Simulation summary

a Pbcn ZrO2 (011) slab in vacuum (8 cation layers) (reference cell for hkl: 5.0 × 5.6 × 5.2 Å, adsorbate loading per face: 2 H2O per 38 Å²) was studied in r2SCAN on r2SCAN+rVV10 geometries (remark: the same calculation in r2SCAN+rVV10 missed its lab check; the Pbcn crystal isn't quite a minimum; it may have no barrier to the lower form; rough, as the bare film leaves this phase; only metastable), where its mean H2O uptake energy per molecule, relative to the adsorbate-free film (negative if downhill) equals -1.558 eV.
Within r2SCAN on r2SCAN+rVV10 geometries, a substrate-free HfO2 film with a thickness of 6 cation layers, cut parallel to the (001) plane of the polar Pca21 crystal (c as the polar axis, each termination takes up 4 H2O per cell of area 26 Å², terminations named for their as-cleaved polarity) (remark: the same calculation in r2SCAN+rVV10 missed its lab check; the film left that phase as it relaxed, and what it became depends on the search; rough, as the bare film leaves this phase) is found to have a mean H2O uptake energy per molecule, relative to the adsorbate-free film (negative if downhill) of -1.046 eV.
a substrate-free Hf0.5Zr0.5O2 film with a thickness of 8 cation layers, cut parallel to the (001) plane of the polar Pca21 crystal (c is the polar axis, cation planes alternate between Hf and Zr, top and bottom surfaces each gain 2 H2O per cell (26 Å²), face names follow the as-cut polarization) was studied in LDA on r2SCAN+rVV10 geometries (remark: the same calculation in r2SCAN+rVV10 missed its lab check; the film left that phase as it relaxed, and what it became depends on the search; rough, as the bare film leaves this phase), where its mean H2O uptake energy per molecule, relative to the adsorbate-free film (negative if downhill) equals -2.179 eV.